Simulation summary

crystal  symmetry  system  theory  calculated HOMO-LUMO energy gap ΔEHL [eV]
trigonal WMoSeTe3  P3m1  neutral vacant Se site (VSe), 24-atom supercell  rev-vdW-DF2  0.000